Calculated properties

With ωB97M-V//r²SCAN+rVV10, we obtain for C₂H₄ adsorption on fluorinated rutile-phase SnO₂(110) (4.7 F_t and 4.7 F_br per nm²) (molecular adsorption, coverage 0.78 nm⁻²) (remark: not checked against measurements; depends on the slab's thickness) an electronic adsorption energy ΔE_ads, exothermic negative of -0.35 eV.
With RPBE-D3//r²SCAN+rVV10, we obtain for aniline adsorbed on fluorinated monoclinic ZrO2(001), with 7.5 bridging F per nm² (coverage 0.93 per nm², intact) (remark: not checked against measurements) an electronic adsorption energy ΔE_ads, exothermic negative of -1.31 eV.
With optB88-vdW//rev-vdW-DF2, we obtain for CH3CH2OH adsorbed on Ru(0001) precovered with 1.3 dmpd per nm² (1.59 nm² cell, dmpd: 2,4-dimethylpentadienyl) (remark: the same calculation in rev-vdW-DF2 missed its lab check on clean surfaces) an adsorbate binding energy (negative = attractive) of -0.75 eV.
With optB88-vdW//rev-vdW-DF2, we obtain for the H₂ adsorbate on the Al termination of RuAl(100) with an existing N(CH₃)₂ adlayer (3.7 N(CH₃)₂ nm⁻²) (supercell area of 1.07 nm²) (remark: the same calculation in rev-vdW-DF2 missed its lab check on clean surfaces; the layer rearranges into a lower form than its reference) an adsorbate binding energy (negative = attractive) of -0.08 eV and a change in adsorption energy relative to the clean surface (positive = weaker binding) of -0.02 eV.